Simulation summary

At the DFT (PBEsol) level, Nb3Ta2Mo4 in P-3m1 shows a compression modulus of 232 GPa.

At the PET-MAD-S 1.6 (machine-learned potential) level, RaPbCl6 in R-3 shows a compression modulus of 19 GPa.

At the rev-vdW-DF2 level, ZrTiS4 in C2/m shows a compression modulus of 40 GPa.

According to HSE06 hybrid DFT, Se in Pm-3m has a compression modulus of 82 GPa. In the lab, Se (P3121) shows a bulk modulus of 9.097 GPa.

At the r2SCAN meta-GGA level, MgScAlHfO6 in R3 (on the lattice of MgAlGaHfO6) shows a compression modulus of 244 GPa.

At the MACE-MPA-0 (machine-learned potential) level, TiTaNiSi3 in Amm2 shows a compression modulus of 168 GPa.

According to PET-OMat-S (machine-learned potential), K4MgAsP in R3m has a compression modulus of 15 GPa.

At the HSE06 hybrid DFT level, HfMnRhGe in F-43m shows a compression modulus of 206 GPa.

At the PET-OMat-S (machine-learned potential) level, Ta2W2Ir in I4/mmm shows a compression modulus of 259 GPa.

At the SevenNet-0 (machine-learned potential) level, Li3BiO4 in I-43m shows a compression modulus of 77 GPa.

At the MACE-MPA-0 (machine-learned potential) level, InAl2B2BiSb4 in Imm2 shows a compression modulus of 54 GPa.

According to r2SCAN meta-GGA, Nb2TaAu2 in I4/mmm (on the lattice of Nb2VAu2) has a compression modulus of 241 GPa.

At the PET-OMAD-S (machine-learned potential) level, TiMo2Si2C5 in P3m1 shows a compression modulus of 210 GPa.

According to MACE-MPA-0 (machine-learned potential), HfTaAl in P63/mmc has a compression modulus of 168 GPa.

At the MACE-MPA-0 (machine-learned potential) level, Ru7Ni in Pmmm shows a compression modulus of 292 GPa.

According to PET-MAD-S 1.6 (machine-learned potential), LiCu2SbS4 in I-42m has a compression modulus of 57 GPa.

At the BLYP level, CsAgCdSe2 in I-4m2 shows a compression modulus of 19 GPa.

According to SOGGA, KBaAs in F-43m has a compression modulus of 24 GPa.

According to SG4, MgTa2S4 in Imm2 (at 4 GPa) has a compression modulus of 117 GPa.

According to SevenNet-l3i5 (machine-learned potential), Pb2RuTaO6 in P4/mmm has a compression modulus of 166 GPa.

At the PET-MAD-S 1.6 (machine-learned potential) level, Fr2PtF5 in P4/mmm shows a compression modulus of 30 GPa.

According to PET-MAD-S 1.6 (machine-learned potential), Ir4MgZnTi2 in I4/mmm has a compression modulus of 207 GPa.

According to MACE-MPA-0+D3(BJ) (machine-learned potential), Cu2Bi2O2SSe in P4mm has a compression modulus of 92 GPa.

According to MACE-MPA-0 (machine-learned potential), Ta8Ru3Zn in P4/mmm has a compression modulus of 229 GPa.